Calculated properties

HSE06 gives the (100) surface plane of monoclinic W7Mo5 (space group C2/m) (film thickness 13.3 Å) a calculated band gap of 0.00 eV. HSE06 gives the (100) surface of Ti2Pd2Ag (space group P4/mbm) (11.1 Å film) a calculated band gap of 0.00 eV. HSE06 predicts that the (11-20) surface plane of trigonal Mg2B (space group P-3m1) (film thickness 6.3 Å) has a calculated band gap of 0.00 eV. r2SCAN gives the (001) surface of Ga2Al (space group P4/mmm) (6.1 Å film) a calculated band gap of 0.00 eV. HSE06 gives kesterite Cu2ZnSiS4 a calculated band gap of 2.98 eV. Experimentally, Cu2ZnSiS4 (α, orthorhombic) has a band gap of 3.25 eV. HSE06 gives the (100) surface plane of tetragonal SrMgHfPt2 (space group I-4m2) (film thickness 4.3 Å) a calculated band gap of 0.00 eV. vdW-DF-C09 gives the (001) surface plane of orthorhombic CrCoP (space group Pnma) (film thickness 9.9 Å) a calculated band gap of 0.00 eV. PBEsol predicts that orthorhombic CoNiGe2 (space group Pmn2_1) has a calculated band gap of 0.00 eV. PBEsol gives the (11-20) surface plane of rhombohedral LiLuTe2 (space group R-3m) (film thickness 14.7 Å) a calculated band gap of 0.90 eV. HSEsol gives a (10-10) thin film of MgSc3In2 (~9 Å slab cut parallel to {211} of the cubic parent structure, with Ga occupying the outermost In sites) a calculated band gap of 0.00 eV. HSE03 gives tetragonal Heusler FeRh2Sn a calculated band gap of 0.00 eV. HSE06 predicts that the (10-10) surface plane of hexagonal Sc3CuZn3Si2 (space group P-62m) (film thickness 16.6 Å) has a calculated band gap of 0.00 eV.